First-principles data

wurtzite AlN (space group P63mc), Pd on Al's site, charge +1, spin 1, about C3v symmetry, nucleus: Al with 4 N at 1.87 to 1.91 Å, 3.02 Å from the atom with the most spin, mean of 3 alike by HSE06 (remark: the isotropic part lacks core polarization) → principal ²⁷Al hyperfine value (smallest in size) -4.39 MHz, principal ²⁷Al hyperfine value (middle in size) -5.18 MHz, principal ²⁷Al hyperfine value (largest in size) -5.52 MHz
sinoite (disilicon dinitride oxide), Va_O-N_O complex, in its lowest form at each charge by HSE06 (remark: the supercell may bias an open shell's anisotropy; not checked against measurements) → change in formation energy at a hydrostatic volume change of -1.5% (charge 0) -78 meV, change in formation energy at -2% biaxial strain in the (001) plane (charge 0) -313 meV, change in formation energy at -1% strain under uniaxial stress along [100] (charge 0) -137 meV
β-Si3N4(0001) (6.0 NH2, 6.0 NH per nm²) after NH2 → F exchange at 4.0 per nm², one impact of a neutral 50 eV Ar atom, incident along the normal, on a line that passes 1.43 Å from F 0.2 Å below the top and 1.64 Å from H 0.8 Å below the top, slab at 0 K, depths below the host's highest atom, negative above it by r2SCAN molecular dynamics (remark: one trajectory, not a mean) → depth of the projectile (at 33.7 fs) 0.99 Å, depth of the projectile (at 74.9 fs) 1.94 Å, depth of the projectile (at 164.5 fs) 2.83 Å, depth of the projectile (at 238.1 fs) 2.22 Å, depth of the projectile (at 312.4 fs) 0.61 Å
baddeleyite (zirconium oxide), Pt_Zr center, net spin 2 μB at charge +2 and 1 μB at charge +1 by r2SCAN (remark: the same atoms are lower as another defect; one charge would lose its carrier to a band; the host also self-traps holes; such energies were too low in their lab check) → vertical photoionization energy (hole release from charge +2) 0.41 eV
gaseous TiCp(OMe)2, name: (cyclopentadienyl)dimethoxotitanium by binary-encounter-Bethe (BEB) theory on G0W0 levels//ωB97X-D3(BJ) (remark: not checked against measurements) → peak total electron-impact ionization cross section 26.0 Å², electron energy at the peak of the ionization cross section 77 eV
dissociative attachment BCl2(CH3C(NCH3)2) + e⁻ → BCl2⁻ + CH3C(NCH3)2 in the gas phase, Me-amd: N,N'-dimethylacetamidinato by CCSD(T)//ωB97X-D3(BJ) (remark: not checked against measurements) → thermochemical threshold energy at 0 K 3.92 eV
gaseous SnMe(NH2)2, name: diamido(methyl)tin by binary-encounter-Bethe (BEB) theory on G0W0 levels//ωB97X-D3(BJ) (remark: not checked against measurements) → electron energy at the peak of the ionization cross section 67 eV
α-cristobalite SiO2(101) with 4.9 single silanols per nm², reaction O-SiH(OH)2* + H2O → O-Si(OH)3* + H2 (co-reactant's ligand exchange; following O-H* + SiH(NMe2)3 → O-SiH(NMe2)2* + HNMe2 and then O-SiH(NMe2)2* + H2O → O-SiH(NMe2)(OH)* + HNMe2 and then O-SiH(NMe2)(OH)* + H2O → O-SiH(OH)2* + HNMe2; the grafted Si is bonded to one O of the surface), 1.63 nm² cell by transition-state theory on HSE06-D3(BJ)//r2SCAN+rVV10 (remark: r2SCAN+rVV10 missed its lab check on barriers; a higher saddle may lie on the way) → log10 of the rate of crossing the barrier in s⁻¹ (from the gas at 1 Torr, per free site, 100 °C) -12.2, log10 of the rate of crossing the barrier in s⁻¹ (from the gas at 1 Torr, per free site, 200 °C) -9.2, log10 of the rate of crossing the barrier in s⁻¹ (from the gas at 1 Torr, per free site, 300 °C) -7.2, log10 of the rate of crossing the barrier in s⁻¹ (from the gas at 1 Torr, per free site, 400 °C) -5.8, log10 of the rate constant of crossing the barrier in s⁻¹ (from the adsorbed state, 100 °C) -10.4, log10 of the rate constant of crossing the barrier in s⁻¹ (from the adsorbed state, 200 °C) -5.6
excess Rh atom in non-crystalline GeO2, charge +1, Fermi level at mid-gap, mean over cells' lowest sites by PBEsol on r2SCAN geometries (remark: not checked against measurements; a learned potential made the glass; this method may prefer other sites) → solution energy (against bulk Rh) 2.26 eV, solution energy (against a free Rh atom) -4.42 eV
alpha-quartz GeO2 (space group P3121), Ag on Ge's site, with the pure elements as reservoirs by HSE06 (remark: not checked against measurements) → formation energy with Fermi level in mid gap 9.07 eV, most stable charge with Fermi level in mid gap -1 e, formation energy with Fermi level at valence band top (charge +1) 7.15 eV, formation energy with Fermi level at valence band top (charge -1) 11.86 eV, formation energy with Fermi level at valence band top (charge -2) 16.11 eV, formation energy with Fermi level at valence band top (charge -3) 21.25 eV
BaF2 (space group Fm-3m), cleavage on the (100) plane, fluorite-type structure, with a stepped cut in a cell of 4.38 × 8.76 Å by r2SCAN (remark: not checked against measurements) → relaxed work of separation (both faces together, for the lowest structure found in r2SCAN) 1.373 J/m²
La2O3(0001) (hexagonal, bare surface), top La atom (originally bonded to 6 O) carrying 3 Cl and 1 NH3 (the surface has 3 H on its O atoms), 1.20 nm² cell by r2SCAN+rVV10 (remark: a state may be metastable) → Bader charge of the La atom 2.12 e, total Bader charge of the ligands -2.29 e, outward displacement of the La atom 1.15 Å, length of the La atom's shortest bond to the surface 2.31 Å, number of the La atom's remaining bonds to the surface 3
the reaction Rh(acac)(cod)* → Rh(CH3C(O)CHC(CH2)O)(cod)* + H* on Rh(211) precovered with 7.9 O per nm², 1.78 nm² cell, acac: acetylacetonate, cod: 1,5-cyclooctadiene by RPBE//rev-vdW-DF2 → energy of the transition state relative to the gas-phase reactant 2.08 eV
amorphous phase of In-Ga-Zn-O with 4:1:1 cation stoichiometry, Ga atom (bonded to 4 O at 1.82 to 1.88 Å), defect-free, quenched sample 7 by LAK on r2SCAN geometries (remark: such values missed their lab check; a learned potential made the glass) → quadrupole coupling C_Q of ⁷¹Ga 11.5 MHz
amorphous Ga-Zn mixed oxide with a molar Ga-to-Zn ratio of 1:5, O atom (bonded to 4 Zn; to 5 Zn without the defect; 1.77 Å from the defect) at interstitial H (charge +1; as a hydroxyl; nearest metals Zn at 2.5 Å, Zn at 2.5 Å, Zn at 2.6 Å, Zn at 2.8 Å and Zn at 2.9 Å) by HSE06 on r2SCAN geometries (remark: such values missed their lab check; a learned potential made the glass; includes a lasting rearrangement of the glass; the sign means little, as η is near 1) → quadrupole coupling C_Q of ¹⁷O 3.71 MHz
Sn:HfO2 in the antipolar Pbca phase, 6.25 cation% Sn, clamped to the polar phase's (111) plane at -2% biaxial strain, in its own lowest orientation, one quasi-random Hf30Sn2O64 cell by PBEsol (remark: not checked against measurements) → shortest edge of the pseudocubic cell 4.961 Å, middle edge of the pseudocubic cell 5.014 Å, longest edge of the pseudocubic cell 5.183 Å